Calculated properties

1. HfCuYS4 (Imma, no. 74), (011)-oriented surface, terminated by a half-occupied layer of Y over Cu: r²SCAN calculated gap at face 0.27 eV
2. IrGaS (Pmn21, no. 31), (110)-oriented surface, terminated by GaS over Ir: r²SCAN calculated gap at face 0.13 eV
3. double perovskite YSr2SbO6, (10-1)-oriented surface, terminated by O over O and O: r²SCAN calculated gap at face 2.88 eV
4. ordered Mg0.75Cd0.25Se (P-43m, no. 215), (210)-oriented surface, terminated by a half-occupied layer of Mg over 2 Se: r²SCAN+rVV10 calculated gap at face 2.15 eV